Computed values

Crystal  Case  Method  Remark  Result
Ru(0001)/C/Ru(0001) sandwich (hcp Ru, 7 C atoms per nm²)  stack order bottom → top, close-packed rows ∥  LAK + Landauer transport  the same calculation in r2SCAN missed its lab check on sharp joins of pure metals; an idealized interface  specific resistance 0.526 fΩ m²; mean reflection coefficient for electrons 47.3 %; ballistic Landauer conductance per unit area 0.8994 ×10¹⁵ S/m²
splitting of chemisorbed SiBr2Cl2 into adsorbed SiBr2Cl and a chlorine adatom on Si-terminated MoSi2(112) with the tetragonal structure  -  rev-vdW-DF2  -  length of the breaking Si-Cl bond in the transition state 2.37 Å; ν_imag of the transition state (magnitude, slab frozen) 183 cm⁻¹; Q_ads^TS (Bader, net) -0.53 e; ΔE_ZPE‡ for the forward reaction -0.05 eV
breaking of the Si-N bond in a cluster model of SiCN, Si(CH3)(NH2)2-NHSiH3, on reaction with OH⁻ in the aqueous phase  3 additional explicit water molecules, 1 M etchant, associative mechanism  ωB97M-V/SMD//B3LYP-D4  this method missed its lab check; ωB97M-V's Si-N barriers are far below those from measured etch rates  gas-phase electronic energy component of the Gibbs free energy of activation at 25 °C -23.8 kJ/mol; ΔΔG‡_solv (continuum model, 25 °C) 24.4 kJ/mol; vibrational zero-point term in the activation Gibbs energy at T = 25 °C 12.3 kJ/mol; ΔH‡_thermal (25 °C, excl. ZPE) -6.1 kJ/mol; -TΔS term in the Gibbs free energy barrier at 25 °C 66.9 kJ/mol
gas-phase dissociative ionization e⁻ + NEtMe2 → (CH3)2NCHCH3 + H⁺ + 2 e⁻  parent molecule: ethyldimethylamine  B2GP-PLYP-D3(BJ)//ωB97X-D3(BJ)  this method's mean absolute error is over its lab check's limit  Eth (thermochemical, 0 K) 17.36 eV
interstitial N2 in a-InGaZnO4 (cooling rate 270 K/ps)  charge 0, as an N2 molecule, with N bonded to In at 2.53 Å, and N bonded to no metal  r²SCAN  a learned potential made the glass  N–N bond length 1.093 Å; ω_max of the defect (harmonic, host fixed) 2401 cm⁻¹; mean Bader charge on those nitrogen atoms -0.03 e
(0001) surface of graphite  one impact of a neutral 56 eV Ar atom, incidence: normal, impact parameters: 0.70 Å and 0.72 Å (two first-layer C atoms), slab temperature: 0 K, depth origin: topmost host atom, positive downward  r²SCAN molecular dynamics  one trajectory, not a mean  projectile depth position (t = 0.8 fs) -3.32 Å; projectile depth position (t = 4.7 fs) -2.67 Å; projectile depth position (t = 8.7 fs) -2.02 Å; projectile depth position (t = 13 fs) -1.38 Å; projectile depth position (t = 17 fs) -0.88 Å; projectile depth position (t = 18.2 fs) -0.75 Å
bixbyite indium oxide  O_{i}–O_{i} center, charge +1, spin 1/2, about C1 symmetry, nucleus: O with 1 O at 1.33 Å and 2 In at 2.20 to 2.31 Å, part of the defect and with the most spin  HSE  -  p-orbital spin population in the atom's PAW sphere 0.483 electrons
amorphous ternary oxide containing indium and gallium in a mole ratio of 1 to 2  O atom (bonded to 1 In and 2 Ga; 2.74 Å from the defect) at interstitial H (charge -1; as H on metal; nearest metals Ga at 1.5 Å, Ga at 2.1 Å, In at 2.8 Å, Ga at 2.8 Å and In at 2.9 Å)  LAK on r²SCAN geometries  such values missed their lab check; a learned potential made the glass; usually not the lowest form at this charge  electric quadrupole coupling constant C_Q of the O-17 nucleus 5.53 MHz
wurtzite GaN doped with 4.17% Er on the cation sites  zero external stress, random alloy modelled by one Ga46Er2N48 SQS, no domain walls  GGA-PBEsol  not checked against measurements  piezoelectric tensor element e33 0.85 C m⁻²; piezoelectric tensor element e31 -0.44 C m⁻²; piezoelectric tensor element e15 -0.30 C m⁻²; e31,f piezoelectric coefficient of a substrate-clamped film -0.68 C m⁻²
O3 adsorbed on the clean Ni(111) surface  coverage 1.20 per nm², reacted: split into 3 × O (on Ni), 2 O-O bonds opened  r²SCAN+rVV10  this method missed its lab check; other products may be lower  E_ads for reactive adsorption from the gas phase (negative if exothermic) -9.42 eV
OH-terminated α-quartz SiO2(0001) (geminal silanols, 9.7 OH/nm²)  etch step (*O)2SiF2 + HCl(g) + H2O(g) → (*O)SiClF2 + *OH + H2O(g) (HCl breaking the Si-O back bond, with H2O as the proton's relay), cell area 1.44 nm²  HSE06-D3(BJ)//r²SCAN+rVV10 with a CCSD(T) cluster correction  r2SCAN+rVV10 missed its lab check on barriers; a better way to the gas may need less; a higher saddle may lie on the way; a lower adsorbed state, with the proton already passed, may exist; the saddle covers only a later part of the step  ΔE_overall (maximum of later-state minus earlier-state energy, incl. desorption) 1.73 eV
cubic boron arsenide  Cl_{As} center, 1×10^20 uncharged defects per cm³, each with 2 unpaired electrons  PBEsol (partly with r²SCAN force constants) + T-matrix and Boltzmann transport  the same calculation in r2SCAN missed its lab check; leaves out scattering by the defect's spin or reorientation; from a small supercell, whose images affect the defect strongly  thermal conductivity (lattice part, 200 K) 176 W m⁻¹ K⁻¹; thermal conductivity (lattice part, 400 K) 110 W m⁻¹ K⁻¹; thermal conductivity (lattice part, 600 K) 88.3 W m⁻¹ K⁻¹
bare Cu(111)  reaction HfCp(NMe2)3 → Hf(C5H5)(NMe2)2* + NMe2* (HfCp(NMe2)3 = (cyclopentadienyl)tris(dimethylamido)hafnium) at a full inhibitor layer of 1-octanethiol (bound by OctSH → C8H17S* + ½ H2; 6.1 per nm²), less one molecule per cell,, 1.48 nm² cell, gas at 10 Pa  transition-state theory on optB88-vdW//r²SCAN+rVV10  not checked against measurements; a lower path may exist; a surface atom is drawn up, over an unknown barrier; an inhibitor lifts off the surface, over an unknown barrier; from a constrained structure, not a true saddle; includes a rearrangement of the surface; the inhibitors move aside, over an unknown barrier; with estimated vibrations  log10 of the forward rate constant from the adsorbed state (s⁻¹) at 250 °C -56.2
the gas-phase dissociative electron attachment e⁻ + VO2(OH) → VO2⁻ + OH  -  CCSD(T)//ωB97X-D3(BJ)  not checked against measurements; some of this molecule's thresholds have a large triples correction  Eth (thermochemical, 0 K) 2.97 eV
fragmentation of adsorbed Ta(C2H4)I4 into TaI4 and C2H4 adspecies on Al-terminated Al3Ta(110)  -  rev-vdW-DF2  this method missed its lab check  reaction barrier measured from the adsorbed reactant 0.38 eV
a-In–Ga–Zn–O with cation ratio In:Ga:Zn = 3:1:1  Ga atom (bonded to 4 O; 2.47 Å from the defect) at interstitial H (charge -1; as a hydroxyl; nearest metals Zn at 2.3 Å, Zn at 2.4 Å, Ga at 2.5 Å, Ga at 2.6 Å and In at 2.6 Å)  r²SCAN  not checked against measurements; a learned potential made the glass; it may ionize in a larger cell; metals trap two of the electrons, and in HSE06 such forms are almost never as stable as charge +1; without the cell's charged background, about 0.2 eV higher per unit of positive charge; with the core hole its sign may differ  initial-state ΔBE(Ga 1s) vs. the Ga mean in the defect-free film 0.06 eV; initial-state chemical shift of the Ga 1s XPS binding energy from the same atom's defect-free value 0.10 eV